According to r2SCAN meta-GGA, tetragonal AgRh2Mg3 in #123 has a V/N of 15.7 Å^3/atom.